Simulation summary

transition-state theory on HSE06-D3(BJ)//r²SCAN+rVV10 with a ωB97M-V cluster correction gives the etch step (*O)2SiF2 + HF(g) → (*O)SiF3 + *OH (HF breaking the Si-O back bond; once the site has reacted with 1 HF) on SiO$_{2}$ (amorphous, F coverage 4.1 nm⁻²) (Si site with initial bond lengths Si-F 1.56, 1.57 Å and Si-O 1.60, 1.60 Å, breaking the 1.60 Å bond, 1.45 nm² cell) (remark: r2SCAN+rVV10 missed its lab check on barriers; one patch of a glass that a learned potential made; one site of one small amorphous model; the surface is metastable, as it has a lower form) a log10 reaction rate (s⁻¹ per free site, from gas, 1 Torr, 25 °C) of -12.4, a log10 reaction rate (s⁻¹ per free site, from gas, 1 Torr, 250 °C) of -6.3, a log10 reaction rate (s⁻¹ per free site, from gas, 1 Torr, 600 °C) of -2.9, a log10 of the elementary-step rate constant in s⁻¹ from the adsorbed state at T = 25 °C of -7.4, a log10 of the elementary-step rate constant in s⁻¹ from the adsorbed state at T = 250 °C of 0.9 and a log10 of the elementary-step rate constant in s⁻¹ from the adsorbed state at T = 600 °C of 5.2.